Relaxed structures from a DFT study of these cases:
- N on O's site with added H near the interface of amorphous Al2O3 on amorphous InGaZnO4
- N on O's site near the interface of amorphous Al2O3 on amorphous InGaZnO4

They can include metastable forms and reference structures, such as a clean host or a free molecule. Learned potentials proposed many of the starting structures, and made any amorphous part.

A periodic cell (Al52Ga20HIn20NO157Zn20, charge +3, net moment 1 μB), relaxed in r2SCAN:
271
Lattice="11 0 0 0 11 0 0 0 25.6374" pbc="T T T"
O 0.311 9.933 0.24
Ga 8.309 3.751 0.322
O 7.595 9.491 0.277
O 5.595 7.139 0.411
In 2.594 3.946 0.488
Zn 6.997 0.284 0.724
Zn 3.603 0.539 0.689
Ga 5.703 5.308 1.044
O 8.936 5.354 1.06
In 3.56 7.495 1.112
In 9.451 9.113 1.075
O 5.972 3.284 1.181
In 10.95 6.149 1.188
O 1.405 7.734 1.156
O 3.854 5.364 1.365
O 3.166 2.219 1.638
O 9.134 2.675 1.609
O 3.369 9.816 1.602
O 0.469 0.985 1.748
Zn 0.029 2.907 1.653
Zn 1.491 9.675 1.849
O 0.944 4.497 2.197
O 5.844 0.325 2.373
O 8.8 10.653 2.442
O 9.66 7.556 2.546
Ga 5.815 2.161 2.578
O 6.392 5.635 2.829
Zn 8.436 5.849 2.924
Ga 10.379 0.34 3.067
O 4.325 7.708 3.094
Ga 2.867 2.042 3.425
Zn 8.863 2.912 3.494
O 0.4 9.756 3.491
In 4.29 9.901 3.494
O 1.047 6.733 3.749
O 7.173 2.131 3.842
O 4.607 2.73 3.892
Zn 4.978 4.745 3.924
Ga 1.36 4.888 3.982
Ga 10.74 8.015 3.989
In 7.365 10.951 4.122
O 2.944 0.392 4.177
O 9.346 4.597 4.227
Zn 2.867 7.154 4.258
In 6.032 7.35 4.337
O 1.67 3.024 4.359
O 10.127 1.506 4.469
O 6.022 9.414 4.495
O 3.22 5.23 4.61
O 7.939 6.95 4.997
Zn 1.616 10.231 5.009
O 2.964 8.858 5.13
O 8.768 10.072 5.434
Ga 5.715 2.464 5.492
O 6.149 4.279 5.52
Zn 0.151 2.95 5.635
O 10.687 8.183 5.803
O 6.547 0.919 5.944
O 0.858 4.884 5.906
In 8.246 5.03 5.907
O 5.104 6.831 6.2
In 9.766 0.56 6.419
In 2.811 4.072 6.406
O 4.156 2.386 6.644
In 8.665 8.277 6.593
Zn 0.28 6.517 6.682
O 0.815 10.767 6.705
In 3.843 8.272 6.937
O 9.743 2.631 7.02
Zn 2.744 0.901 7.095
O 1.528 2.523 7.174
O 9.404 6.305 7.313
Zn 5.655 5.357 7.382
O 4.127 10.366 7.365
O 1.735 7.624 7.575
In 6.272 10.819 7.65
O 7.413 4.465 7.773
O 7.026 8.838 7.81
Ga 0.748 9.219 7.751
O 8.37 0.445 8.047
O 3.99 4.545 8.168
In 8.047 2.566 8.424
O 10.05 9.005 8.52
Ga 4.343 2.639 8.608
O 6.045 1.87 8.684
In 0.233 3.028 8.735
Zn 8.609 5.55 8.929
O 4.181 8.23 9.037
O 3.263 1.094 9.124
O 1.858 9.696 9.263
Ga 3.807 10.117 9.293
O 5.928 5.988 9.514
O 10.865 1.169 9.605
O 9.431 3.855 9.567
Zn 2.14 7.608 9.563
In 6.287 8.111 9.623
In 9.298 10.883 9.812
O 5.645 10.341 9.9
Zn 1.558 0.464 10.011
O 1.612 3.846 10.06
Ga 4.371 5.183 10.145
Ga 9.908 7.877 10.086
O 8.253 7.032 10.169
O 0.384 6.871 10.333
O 4.38 3.32 10.427
Zn 6.128 1.309 10.568
O 8.099 1.517 10.558
O 3.025 6.373 10.767
O 9.714 9.391 11.153
Ga 2.755 2.916 11.275
Zn 6.997 5.789 11.386
In 9.136 3.008 11.525
O 3.399 9.31 11.537
In 1.117 5.287 11.564
O 2.081 1.26 11.68
O 5.948 8.247 11.911
O 5.136 5.687 12.021
Ga 4.226 7.353 11.956
Zn 5.098 10.222 12.064
O 5.267 1.151 12.228
O 10.909 3.458 12.332
O 8.038 4.544 12.354
O 2.66 4.101 12.67
Ga 2.284 9.125 13.015
Ga 9.916 9.38 12.996
Ga 1.051 1.025 13.134
O 10.319 0.218 13.218
O 0.539 8.436 13.379
Zn 4.326 4.598 13.494
O 0.441 5.655 13.54
O 3.295 7.634 13.511
Ga 6.042 1.793 13.741
Ga 6.715 8.43 13.723
O 8.517 8.487 13.691
O 7.907 2.062 13.78
O 5.99 10.14 13.937
O 5.923 3.622 13.978
Al 7.724 4.029 14.04
O 1.969 10.664 13.967
Al 0.12 3.982 14.069
O 0.784 2.282 14.41
Al 0.638 7.045 14.561
In 9.601 1.415 14.826
O 9.471 3.74 14.83
O 7.498 5.571 15.006
O 5.736 7.6 15.104
O 5.139 1.29 15.349
O 4.175 5.686 15.304
Al 3.777 7.529 15.318
Al 4.995 10.507 15.31
O 3.585 9.422 15.364
O 2.04 6.823 15.585
O 10.305 7.222 15.681
Al 2.115 10.357 15.75
O 3.083 3.392 15.815
O 0.726 4.262 15.941
Al 5.877 5.819 15.876
Al 8.686 6.464 16.032
O 9.251 10.492 15.962
Al 1.47 2.509 16.141
Al 2.51 5.102 16.06
O 2.281 0.957 16.368
Al 4.605 2.719 16.42
O 0.695 9.52 16.406
Al 10.034 8.822 16.531
O 10.614 1.93 16.637
O 8.344 8.123 16.565
Al 9.904 3.654 16.703
O 5.774 4.031 16.709
N 8.146 10.742 16.707
O 5.559 9.951 16.909
O 8.155 2.831 17.067
Al 7.117 9.158 17.123
O 9.025 5.153 17.178
O 3.972 7.597 17.338
O 6.733 6.192 17.434
Al 7.298 4.367 17.579
H 6.004 0.466 17.723
Al 8.091 1.3 17.82
O 2.514 5.237 17.845
O 2.86 10.139 17.806
O 4.295 1.903 17.984
Al 4.3 9.189 17.953
O 1.614 2.607 18.094
Al 2.669 1.026 18.224
Al 1.174 9.557 18.189
O 6.516 0.8 18.486
O 10.376 3.538 18.53
Al 2.839 6.837 18.478
O 10.227 9.092 18.483
Al 10.957 1.828 18.673
Al 1.212 4.316 18.718
O 1.431 7.895 18.658
O 0.912 0.216 18.822
O 6.852 8.633 18.757
O 9.373 0.889 18.905
O 0.154 5.728 18.973
Al 7.232 6.865 19.025
O 7.604 4.536 19.333
Al 9.465 5.02 19.268
O 8.96 6.828 19.321
Al 10.727 7.392 19.331
Al 5.045 1.55 19.605
O 4.625 9.355 19.696
Al 9.509 10.305 19.689
O 3.353 0.819 20.002
O 3.582 6.689 20.095
Al 6.35 9.788 20.09
O 6.111 6.357 20.311
O 1.944 4.222 20.387
O 0.498 1.929 20.468
O 5.983 2.811 20.5
O 8.033 10.127 20.549
Al 0.999 0.217 20.729
Al 6.31 4.594 20.73
O 1.963 9.684 20.747
O 5.766 0.376 20.828
O 9.812 4.715 20.996
Al 3.663 10.241 21.008
O 0.066 7.481 21.061
O 10.467 10.384 21.107
Al 2.987 5.426 21.15
Al 5.007 7.458 21.213
Al 1.335 2.997 21.524
O 6.3 8.735 21.59
O 4.434 4.559 21.698
Al 6.688 1.666 21.82
Al 1.63 8.166 21.787
Al 0.075 5.782 21.865
O 3.614 8.469 22.011
O 1.855 6.32 22.174
Al 7.708 9.631 22.234
O 8.318 2.367 22.261
O 7.228 4.863 22.297
Al 8.905 4.214 22.44
O 1.083 0.439 22.526
O 2.727 2.455 22.527
O 0.509 4.011 22.673
O 3.941 10.961 22.736
Al 4.201 3.321 22.92
Al 10.673 10.255 22.907
O 7.091 0.124 23.046
O 5.132 6.734 23.034
O 5.635 2.297 23.144
O 9.808 5.932 23.149
O 9.153 9.088 23.065
Al 2.535 0.854 23.314
O 0.82 8.868 23.301
Al 6.557 5.839 23.621
Al 4.156 8.105 23.652
Al 5.418 10.963 23.749
Al 9.302 7.455 23.814
Al 8.756 1.737 23.882
O 10.071 0.567 24.187
O 9.361 3.549 24.225
O 7.569 7.219 24.168
O 5.393 9.24 24.283
Al 0.137 3.967 24.361
O 4.114 3.516 24.68
O 2.858 8.018 24.78
O 2.204 0.535 24.972
Al 5.765 2.696 25.03
O 6.617 4.66 24.998
Al 1.069 8.395 25.038
O 7.55 1.999 25.185
O 1.024 5.189 25.24
Al 6.58 8.289 25.201
O 5.254 0.867 25.281
O 10.291 7.672 25.267
O 0.664 2.607 25.36
Al 0.503 0.768 25.514

A periodic cell (Al52Ga20HIn20NO157Zn20, charge +3, net moment 1 μB), relaxed in r2SCAN:
271
Lattice="11 0 0 0 11 0 0 0 25.6374" pbc="T T T"
O 7.622 9.506 0.226
O 0.321 9.942 0.248
Ga 8.34 3.775 0.316
In 2.619 3.977 0.509
O 5.733 7.189 0.649
Zn 7.035 0.29 0.723
Zn 3.598 0.558 0.699
Ga 5.735 5.312 1.094
O 9.015 5.354 1.086
In 3.618 7.524 1.101
In 9.455 9.114 1.06
O 5.913 3.259 1.194
In 10.996 6.167 1.191
O 1.438 7.744 1.167
O 3.883 5.394 1.372
O 3.137 2.227 1.649
O 9.129 2.683 1.606
Zn 0.028 2.926 1.644
O 3.377 9.834 1.615
O 0.46 1.002 1.753
Zn 1.499 9.673 1.856
O 0.977 4.495 2.197
O 5.857 0.311 2.374
O 8.794 10.661 2.428
Ga 5.811 2.146 2.588
O 9.66 7.581 2.552
O 6.426 5.584 2.886
Zn 8.474 5.856 2.93
Ga 10.369 0.349 3.061
O 4.32 7.712 3.114
Ga 2.859 2.047 3.435
Zn 8.853 2.92 3.489
O 0.396 9.77 3.492
In 4.296 9.901 3.505
O 7.171 2.129 3.849
O 1.024 6.731 3.752
O 4.603 2.724 3.902
Zn 4.973 4.736 3.948
Ga 1.356 4.888 3.988
Ga 10.735 8.034 3.996
In 7.363 10.943 4.112
O 2.958 0.401 4.195
O 9.369 4.586 4.244
Zn 2.848 7.159 4.237
In 6.048 7.341 4.314
O 1.671 3.025 4.39
O 10.122 1.514 4.468
O 6.026 9.406 4.512
O 3.214 5.237 4.616
O 7.956 6.948 4.999
Zn 1.615 10.248 4.997
O 2.944 8.86 5.123
O 8.772 10.067 5.422
Ga 5.707 2.453 5.495
O 6.147 4.265 5.543
Zn 0.134 2.97 5.645
O 10.698 8.2 5.817
O 6.542 0.91 5.937
O 0.851 4.891 5.91
In 8.252 5.027 5.91
O 5.126 6.83 6.188
In 9.759 0.568 6.401
In 2.8 4.075 6.404
O 4.14 2.388 6.64
In 8.665 8.276 6.59
Zn 0.278 6.519 6.684
O 0.813 10.787 6.695
In 3.854 8.268 6.907
O 9.737 2.638 7.032
Zn 2.729 0.906 7.077
O 1.52 2.549 7.212
O 9.408 6.306 7.326
O 4.13 10.363 7.339
Zn 5.659 5.346 7.358
O 1.743 7.622 7.558
In 6.27 10.809 7.635
Ga 0.745 9.214 7.706
O 7.42 4.465 7.776
O 7.042 8.837 7.819
O 8.367 0.447 8.026
O 3.992 4.553 8.167
In 8.035 2.561 8.422
O 10.055 9.006 8.505
Ga 4.332 2.639 8.598
O 6.033 1.878 8.672
In 0.207 3.036 8.756
Zn 8.6 5.543 8.936
O 4.186 8.226 9.01
O 3.263 1.093 9.097
O 1.859 9.708 9.223
Ga 3.805 10.12 9.257
O 5.955 5.986 9.514
Zn 2.17 7.644 9.533
O 10.858 1.175 9.633
O 9.406 3.843 9.606
In 6.29 8.109 9.62
In 9.298 10.87 9.781
O 5.635 10.34 9.873
Zn 1.567 0.47 9.989
O 1.519 3.882 10.141
Ga 4.397 5.188 10.121
Ga 9.916 7.88 10.069
O 8.272 7.02 10.185
O 0.423 6.924 10.338
O 4.339 3.335 10.42
Zn 6.112 1.275 10.541
O 8.073 1.478 10.534
O 3.053 6.386 10.74
O 9.709 9.389 11.132
Ga 2.728 2.938 11.278
Zn 7.024 5.783 11.404
In 9.095 2.946 11.537
O 3.378 9.302 11.502
In 1.222 5.409 11.574
O 2.094 1.274 11.655
Ga 4.237 7.368 11.945
O 5.94 8.262 11.88
O 5.147 5.692 12.015
Zn 5.05 10.232 12.058
O 5.241 1.159 12.198
O 8.064 4.521 12.377
O 10.864 3.012 12.475
O 2.625 4.123 12.689
Ga 2.215 9.127 12.949
Ga 0.86 1.171 12.983
Ga 9.883 9.368 12.972
O 10.211 0.203 13.211
O 0.486 8.366 13.341
Zn 4.326 4.608 13.478
O 0.31 5.542 13.478
O 3.229 7.624 13.454
Ga 6.021 1.771 13.716
Ga 6.695 8.439 13.705
O 8.492 8.475 13.673
O 7.875 2.05 13.799
O 1.814 10.698 13.808
O 5.954 10.14 13.911
O 5.897 3.607 13.981
Al 0.095 3.871 14.101
Al 7.703 4.002 14.056
O 0.771 2.183 14.514
Al 0.548 6.961 14.511
In 9.581 1.39 14.85
O 9.442 3.666 14.9
O 7.495 5.552 15.004
O 5.668 7.55 14.99
O 5.139 1.279 15.323
O 4.142 5.677 15.279
Al 3.723 7.53 15.252
O 3.508 9.466 15.288
Al 4.979 10.495 15.31
O 1.982 6.771 15.501
Al 2.024 10.42 15.544
O 10.263 7.186 15.686
O 3.102 3.368 15.787
Al 5.857 5.836 15.836
O 0.728 4.223 15.924
Al 2.501 5.073 16.004
O 9.234 10.532 16.006
Al 1.51 2.489 16.145
Al 8.611 6.467 16.09
O 0.674 9.557 16.332
O 2.299 0.92 16.358
Al 4.651 2.729 16.37
O 8.312 8.171 16.509
Al 10.015 8.815 16.485
O 10.578 1.889 16.735
O 5.772 4.082 16.693
Al 9.877 3.607 16.75
O 5.565 9.825 16.834
N 8.201 10.761 16.838
O 8.077 2.799 17.229
O 9.014 5.12 17.202
Al 7.147 9.21 17.196
O 3.909 7.621 17.251
O 6.779 6.249 17.386
Al 7.27 4.393 17.605
O 2.5 5.234 17.782
Al 7.868 1.254 17.928
O 4.386 1.927 17.935
Al 4.304 9.188 17.91
O 2.896 10.17 17.884
O 1.674 2.603 18.073
Al 1.195 9.613 18.085
Al 2.776 1.036 18.176
Al 2.76 6.857 18.36
O 10.185 9.121 18.433
Al 0.057 1.852 18.632
O 10.416 3.545 18.554
O 1.387 7.95 18.564
O 6.534 0.525 18.745
Al 1.242 4.327 18.708
O 0.843 0.194 18.818
O 6.945 8.647 18.816
O 0.188 5.746 18.95
Al 7.258 6.848 19.049
O 9.303 1.018 19.132
Al 9.489 5.054 19.252
O 9.002 6.856 19.302
Al 10.761 7.412 19.304
O 7.57 4.665 19.351
Al 5.14 1.527 19.536
O 4.664 9.292 19.691
Al 9.541 10.195 19.732
O 3.379 0.894 19.94
H 9.11 1.456 19.989
O 3.515 6.739 19.956
Al 6.422 9.985 19.988
O 6.043 6.42 20.287
O 0.535 1.935 20.444
O 1.979 4.24 20.365
O 6.049 2.796 20.48
O 8.073 10.252 20.625
Al 1.056 0.213 20.728
Al 6.25 4.643 20.774
Al 4.926 7.74 20.808
O 2.112 9.751 20.824
O 5.592 0.359 20.949
O 9.83 4.729 20.973
O 0.138 7.516 21.023
Al 3.799 10.435 21.006
Al 3.023 5.487 21.091
O 10.542 10.348 21.096
Al 1.379 3.01 21.513
O 6.297 8.787 21.521
O 4.463 4.596 21.636
Al 0.112 5.802 21.845
Al 1.712 8.194 21.797
Al 6.633 1.674 21.878
O 3.676 8.299 22.021
O 8.336 2.324 22.221
O 1.881 6.315 22.152
O 7.247 4.878 22.307
Al 7.661 9.632 22.256
Al 8.925 4.234 22.421
O 1.074 0.5 22.527
O 2.772 2.483 22.524
O 0.52 4.011 22.651
O 3.911 10.938 22.803
Al 4.212 3.416 22.944
Al 10.69 10.263 22.914
O 9.151 9.098 23.041
O 7.028 0.126 23.067
O 9.843 5.956 23.119
O 5.669 2.436 23.162
Al 2.531 0.889 23.338
O 0.847 8.887 23.296
O 5.082 6.476 23.532
Al 6.627 5.785 23.715
Al 4.194 7.938 23.66
Al 9.334 7.472 23.806
Al 5.387 10.851 23.805
Al 8.765 1.745 23.88
O 10.067 0.56 24.184
O 9.364 3.56 24.188
O 7.625 7.195 24.204
Al 0.153 3.971 24.345
O 5.406 9.142 24.283
O 4.117 3.528 24.708
O 2.878 8.044 24.788
O 2.194 0.561 24.989
Al 5.767 2.678 25.048
Al 1.101 8.413 25.041
O 6.737 4.632 25.099
O 7.563 1.984 25.188
O 1.045 5.185 25.233
Al 6.607 8.242 25.231
O 5.248 0.85 25.272
O 10.33 7.681 25.256
O 0.63 2.609 25.354
Al 0.494 0.778 25.525

A periodic cell (Al52Ga20HIn20NO157Zn20, charge +4, net moment 2 μB), relaxed in r2SCAN:
271
Lattice="11 0 0 0 11 0 0 0 25.6374" pbc="T T T"
O 0.303 9.915 0.242
Ga 8.306 3.734 0.321
O 7.592 9.472 0.271
O 5.581 7.122 0.391
In 2.599 3.928 0.49
Zn 7.003 0.266 0.728
Zn 3.606 0.519 0.682
Ga 5.705 5.295 1.035
O 8.938 5.34 1.047
In 3.552 7.478 1.119
In 9.445 9.096 1.073
O 5.977 3.268 1.17
In 10.949 6.132 1.179
O 1.399 7.717 1.157
O 3.858 5.345 1.369
O 3.176 2.199 1.636
O 9.139 2.659 1.6
O 3.363 9.806 1.609
O 0.473 0.972 1.746
Zn 0.034 2.894 1.653
Zn 1.486 9.66 1.848
O 0.948 4.487 2.191
O 5.838 0.312 2.37
O 8.791 10.648 2.428
O 9.661 7.543 2.541
Ga 5.8 2.15 2.565
O 6.399 5.635 2.813
Zn 8.438 5.841 2.908
Ga 10.371 0.331 3.056
O 4.329 7.704 3.093
Ga 2.869 2.034 3.424
Zn 8.858 2.909 3.483
O 0.393 9.75 3.486
In 4.285 9.899 3.499
O 1.052 6.73 3.75
O 7.164 2.131 3.825
O 4.607 2.733 3.885
Zn 4.977 4.748 3.898
Ga 1.365 4.888 3.975
Ga 10.741 8.007 3.983
In 7.362 10.95 4.112
O 2.951 0.397 4.207
O 9.356 4.592 4.213
Zn 2.872 7.154 4.263
In 6.041 7.355 4.325
O 1.675 3.026 4.352
O 10.126 1.504 4.454
O 6.016 9.421 4.51
O 3.227 5.231 4.604
O 7.948 6.957 4.982
Zn 1.605 10.224 5.002
O 2.962 8.859 5.13
O 8.769 10.071 5.419
Ga 5.739 2.476 5.468
O 6.162 4.294 5.497
Zn 0.157 2.951 5.615
O 10.701 8.191 5.798
O 6.592 0.948 5.946
O 0.867 4.885 5.909
In 8.261 5.04 5.89
O 5.115 6.841 6.191
In 9.772 0.559 6.397
In 2.823 4.074 6.392
O 4.186 2.402 6.637
In 8.674 8.281 6.574
Zn 0.298 6.527 6.674
O 0.821 10.775 6.704
In 3.857 8.281 6.928
O 9.762 2.631 7.006
Zn 2.778 0.91 7.054
O 1.552 2.519 7.157
Zn 5.662 5.349 7.335
O 9.413 6.32 7.298
O 4.16 10.379 7.349
O 1.75 7.635 7.581
In 6.302 10.829 7.631
Ga 0.766 9.23 7.749
O 7.416 4.477 7.757
O 7.046 8.853 7.803
O 8.397 0.455 8.043
O 4.01 4.558 8.164
In 8.058 2.575 8.393
O 10.072 9.031 8.528
Ga 4.367 2.645 8.597
O 6.064 1.868 8.688
In 0.251 3.043 8.699
Zn 8.607 5.575 8.905
O 4.198 8.247 9.03
O 3.284 1.106 9.108
O 1.887 9.718 9.262
Ga 3.833 10.142 9.265
O 9.451 3.884 9.521
O 5.946 6.007 9.527
Zn 2.167 7.635 9.569
In 6.304 8.126 9.608
O 10.875 1.226 9.664
In 9.329 10.902 9.805
O 5.658 10.34 9.924
Zn 1.573 0.491 9.985
O 1.62 3.863 10.043
Ga 4.376 5.197 10.11
Ga 9.923 7.898 10.08
O 8.27 7.053 10.157
O 0.407 6.907 10.345
O 4.393 3.336 10.421
Zn 6.154 1.325 10.573
O 8.12 1.533 10.551
O 3.046 6.385 10.773
Ga 2.76 2.929 11.246
O 9.726 9.407 11.159
Zn 7.003 5.8 11.353
In 9.179 3.043 11.454
In 1.132 5.313 11.545
O 3.439 9.278 11.557
O 2.127 1.261 11.668
O 5.153 5.692 12.031
Ga 4.255 7.357 11.967
O 5.998 8.236 11.959
Zn 5.125 10.226 12.054
O 5.297 1.158 12.24
O 10.912 3.522 12.323
O 8.032 4.537 12.313
O 2.649 4.094 12.664
Ga 2.341 9.13 13.037
Ga 9.974 9.39 12.987
Ga 1.128 1.02 13.135
O 10.38 0.231 13.213
Zn 4.328 4.569 13.432
O 0.592 8.457 13.396
O 0.492 5.695 13.549
O 3.369 7.653 13.556
Ga 6.792 8.473 13.716
O 8.59 8.48 13.713
Ga 6.051 1.79 13.76
O 7.91 2.093 13.773
O 6.017 10.136 13.945
O 5.92 3.632 14.024
Al 0.166 4.024 14.049
Al 7.737 4.026 13.988
O 2.028 10.669 13.989
O 0.825 2.314 14.377
Al 0.676 7.076 14.577
In 9.668 1.521 14.718
O 9.497 3.777 14.811
O 7.502 5.576 14.961
O 4.197 5.712 15.28
O 5.851 7.657 15.274
O 5.187 1.263 15.382
Al 3.772 7.539 15.358
O 3.623 9.424 15.407
Al 5.075 10.472 15.364
O 2.063 6.839 15.623
O 10.337 7.228 15.701
O 3.115 3.4 15.818
Al 5.879 5.668 15.812
Al 2.135 10.36 15.779
O 0.751 4.275 15.939
O 9.241 10.471 15.882
Al 8.731 6.477 15.953
Al 1.485 2.52 16.126
Al 2.529 5.104 16.063
O 2.29 0.976 16.366
Al 4.622 2.689 16.425
O 0.67 9.534 16.409
N 8.196 10.968 16.369
O 8.308 8.137 16.536
O 10.613 1.938 16.585
Al 10.01 8.784 16.596
Al 9.911 3.659 16.692
O 5.795 4.032 16.722
O 5.652 9.807 16.926
Al 6.604 8.178 16.969
O 8.147 2.814 17.102
O 8.979 5.159 17.125
O 6.659 6.3 17.382
O 4.03 7.609 17.36
Al 7.329 4.348 17.568
H 6.16 0.055 17.73
Al 8.06 1.282 17.845
O 2.558 5.235 17.849
O 2.844 10.152 17.777
O 4.31 1.901 17.985
Al 4.281 9.23 17.968
O 1.603 2.613 18.086
Al 2.671 1.042 18.23
Al 1.171 9.554 18.188
O 6.536 0.652 18.437
O 10.343 3.522 18.512
Al 2.873 6.834 18.495
O 10.241 9.059 18.48
O 1.459 7.889 18.642
Al 10.951 1.817 18.669
Al 1.247 4.312 18.713
O 6.748 8.424 18.749
O 0.914 0.214 18.815
O 9.379 0.822 18.842
O 0.169 5.708 18.921
Al 7.253 6.72 19.152
O 7.572 4.656 19.298
Al 9.499 5.013 19.283
O 8.996 6.807 19.34
Al 10.762 7.367 19.333
Al 5.082 1.482 19.572
O 4.595 9.366 19.688
Al 9.503 10.256 19.675
O 3.366 0.814 19.986
Al 6.354 9.687 20.02
O 3.576 6.669 20.117
O 6.05 2.757 20.442
O 1.936 4.209 20.39
O 6.067 6.282 20.383
O 0.48 1.918 20.456
O 8.027 10.021 20.497
Al 0.985 0.2 20.727
O 1.966 9.678 20.742
O 5.791 0.321 20.797
Al 6.237 4.535 20.791
O 9.822 4.686 20.995
Al 3.67 10.244 21.008
O 0.108 7.442 21.053
O 10.453 10.37 21.094
Al 2.988 5.397 21.169
Al 4.993 7.425 21.248
Al 1.321 2.975 21.526
O 6.284 8.689 21.57
O 4.438 4.488 21.677
Al 6.705 1.609 21.806
Al 1.652 8.152 21.8
Al 0.09 5.758 21.893
O 3.605 8.451 22.024
O 1.872 6.291 22.205
Al 7.69 9.588 22.204
O 8.329 2.333 22.253
O 7.221 4.818 22.31
Al 8.906 4.19 22.444
O 1.067 0.426 22.517
O 2.71 2.43 22.525
O 0.506 3.995 22.675
O 3.938 10.954 22.726
Al 4.193 3.268 22.924
Al 10.659 10.233 22.903
O 7.087 0.085 23.015
O 5.107 6.693 23.043
O 9.143 9.062 23.041
O 5.638 2.261 23.117
O 9.795 5.917 23.138
Al 2.521 0.826 23.313
O 0.816 8.855 23.296
Al 6.552 5.816 23.626
Al 4.147 8.079 23.668
Al 5.419 10.943 23.739
Al 9.292 7.439 23.81
Al 8.767 1.721 23.881
O 10.069 0.542 24.185
O 9.364 3.529 24.219
O 7.557 7.204 24.155
O 5.389 9.22 24.269
Al 0.141 3.939 24.368
O 4.12 3.485 24.673
O 2.848 8.007 24.788
O 2.2 0.503 24.968
Al 5.772 2.67 25.025
O 6.621 4.642 24.997
Al 1.061 8.383 25.039
O 7.551 1.977 25.174
O 1.028 5.167 25.234
Al 6.575 8.275 25.195
O 5.258 0.846 25.271
O 10.286 7.656 25.258
O 0.67 2.582 25.358
Al 0.502 0.745 25.516
